formula	space group	system	functional	average displacement of first-nearest-neighbor atoms away from the defect site [angstrom]	displacement d<sub>max</sub> of the most displaced host atom [angstrom]
GaAlP2	P-4m2	neutral Ga vacancy, 32-atom cell	PBE	-0.054	0.055
SnGe3S4	Pm	neutral Ge-on-Sn antisite, 32-atom cell	rev-vdW-DF2	-0.086	0.111